Crystal	Space group	Theory	States at Fermi level with spin-orbit coupling [per eV per atom]
AgLiPo	F-43m, cubic	r2SCAN+rVV10	0.004